{"compound": "BaSnF6", "space_group": "Fm-3m", "system": "+0.8% biaxial strain in the (111) plane", "method": "HSE06", "length of lattice vector a [Å]": 9.130, "crystallographic density Dx [g/cc]": 3.231, "mean nearest-neighbour distance [Å]": 2.053, "shortest bond length from Sn to its first coordination sphere [Å]": 1.976, "maximum distance from Sn to its first-shell neighbors [Å]": 1.976, "strain perpendicular to the (111) plane [%]": -1.270}
{"compound": "MnPd4Pt", "space_group": "C2/m, No. 12", "method": "PBEsol", "length of lattice vector a [Å]": 4.739, "b [Å]": 8.194, "c-axis length [Å]": 4.736, "crystallographic density Dx [g/cc]": 12.94, "mean nearest-neighbour distance [Å]": 2.718, "conventional unit cell angle β [degrees]": 109.4}
{"compound": "SbInO3", "space_group": "Pnma, No. 62", "method": "HSE06", "length of lattice vector a [Å]": 6.141, "b [Å]": 7.990, "c-axis length [Å]": 5.467, "crystallographic density Dx [g/cc]": 7.047, "mean nearest-neighbour distance [Å]": 2.053, "shortest bond length from Sb to its first coordination sphere [Å]": 2.004}
{"compound": "Mn7Ni", "space_group": "Pmmm, No. 47", "system": "biaxially strained by +1.5% in the (001) plane", "method": "PBEsol", "remark": "doubtful", "length of lattice vector a [Å]": 2.509, "b [Å]": 5.014, "c-axis length [Å]": 6.813, "crystallographic density Dx [g/cc]": 8.588, "mean nearest-neighbour distance [Å]": 2.451, "shortest bond length from Ni to its first coordination sphere [Å]": 2.469}
{"compound": "MnPd4", "space_group": "P-1, No. 2", "method": "r2SCAN", "length of lattice vector a [Å]": 3.938, "b [Å]": 4.776, "c-axis length [Å]": 4.782, "crystallographic density Dx [g/cc]": 10.67, "mean nearest-neighbour distance [Å]": 2.750, "shortest bond length from Pd to its first coordination sphere [Å]": 2.750}
{"compound": "Zr2MnCu", "space_group": "P4/mmm, No. 123", "system": "33% unlike-species pairs, P4/mmm ordering", "method": "r2SCAN", "length of lattice vector a [Å]": 3.224, "c-axis length [Å]": 6.425, "crystallographic density Dx [g/cc]": 7.484, "mean nearest-neighbour distance [Å]": 2.767}
{"compound": "LiBa2PtO6", "space_group": "I4/mmm", "method": "r2SCAN", "length of lattice vector a [Å]": 5.720, "c-axis length [Å]": 8.092, "crystallographic density Dx [g/cc]": 7.184, "mean nearest-neighbour distance [Å]": 2.138}
{"compound": "CoCr2Se4", "space_group": "C2/m", "method": "PBEsol", "length of lattice vector a [Å]": 12.33, "b [Å]": 3.597, "c-axis length [Å]": 6.192, "crystallographic density Dx [g/cc]": 6.606, "mean nearest-neighbour distance [Å]": 2.438, "conventional unit cell angle β [degrees]": 118.8}
{"compound": "CdIn8", "space_group": "I4/mmm, No. 139", "system": "2 GPa", "method": "r2SCAN", "length of lattice vector a [Å]": 9.951, "c-axis length [Å]": 4.500, "crystallographic density Dx [g/cc]": 7.684, "mean nearest-neighbour distance [Å]": 3.233, "mean bond length between the Cd site and its 12 nearest neighbours [Å]": 3.251}
{"compound": "chalcopyrite ZnSnAs2", "space_group": "I-42d", "system": "+1.6% uniaxial strain along [110]", "method": "HSE06", "length of lattice vector a [Å]": 5.927, "c-axis length [Å]": 11.69, "crystallographic density Dx [g/cc]": 5.401, "mean nearest-neighbour distance [Å]": 2.518, "shortest bond length from Zn to its first coordination sphere [Å]": 2.485, "maximum distance from Zn to its first-shell neighbors [Å]": 2.499, "measured": "unstrained ZnSnAs2 (I-42d): a = 5.852 Å, density = 5.53 g/cm³ (298 K, pycnometry)"}
{"compound": "LaCu2O4", "space_group": "I41/a", "method": "r2SCAN", "length of lattice vector a [Å]": 5.875, "c-axis length [Å]": 9.753, "crystallographic density Dx [g/cc]": 6.511, "mean nearest-neighbour distance [Å]": 1.978}
{"compound": "ZrTaS2Te2", "space_group": "P3m1, No. 156", "system": "-3.6% strain applied along the [1-100] axis", "method": "r²SCAN+D3(BJ)", "length of lattice vector a [Å]": 3.573, "c-axis length [Å]": 12.87, "crystallographic density Dx [g/cc]": 6.757, "mean nearest-neighbour distance [Å]": 2.607, "shortest bond length from S to its first coordination sphere [Å]": 2.475, "maximum distance from S to its first-shell neighbors [Å]": 2.526}